indium antimonide InSb, Ta-for-In substitution, with the pure elements as reservoirs by hybrid DFT (HSE06) (remark: an unsure finite-size correction; a hybrid suits this metal reservoir poorly; not checked against measurements) -> formation energy with the Fermi level at midgap 2.56 eV, defect charge state q (EF at midgap) 0.00 e, formation energy at the VBM for charge state +1 2.42 eV, formation energy at the VBM for charge state 0 2.56 eV
alpha-Bi2Te3, As at an interstitial site, with the pure elements as reservoirs by r2SCAN+rVV10 with HSE06 band edges (remark: a lower state may be missing; not checked against measurements) -> formation energy with the Fermi level at midgap 1.68 eV, defect charge state q (EF at midgap) 3 e